First-principles data

Compound & Space group & System & Method & Theoretical bandgap [eV] \\
\hline
MgSe$_4$TeZn$_4$ & Cm, #8 & (010) face, 6.1 Å film & HISS & 3.30 \\